| formula | theory | remark | log10 of the reaction frequency per molecule (s⁻¹) in 100 Pa of co-reactant at 200 °C | log10 of the reaction frequency per molecule (s⁻¹) in 100 Pa of co-reactant at 300 °C | log10 of the reaction frequency per molecule (s⁻¹) in 100 Pa of co-reactant at 400 °C |
|---|---|---|---|---|---|
| gas-phase reaction Sn(iPr)(NMe2)3 + H2O → Sn(NMe2)3(OH) + C3H8 | transition-state theory on CCSD(T)//PBE0-D3(BJ) | not checked against measurements; the barrier from the reactants' complex may be much higher | -14.1 | -11.2 | -9.1 |
| gas-phase reaction Sc(OtBu)3 + NH3 → Sc(NH2)(OtBu)2 + tBuOH | transition-state theory on PBE0-D3(BJ) | not checked against measurements; the saddle lies below the separated products; the reactants first form a complex; the barrier from the reactants' complex may be much higher | -0.3 | 1.2 | 2.3 |
| gas-phase reaction AlEt3 + NH3 → AlEt2(NH2) + C2H6 | transition-state theory on CCSD(T)//PBE0-D3(BJ) | not checked against measurements; the barrier from the reactants' complex may be much higher | 0.5 | 0.9 | 1.2 |
| gas-phase reaction GeMe4 + H2O → GeMe3(OH) + CH4 | transition-state theory on ωB97M(2)//PBE0-D3(BJ) | not checked against measurements; the barrier from the reactants' complex may be much higher | -20.3 | -16.1 | -13.2 |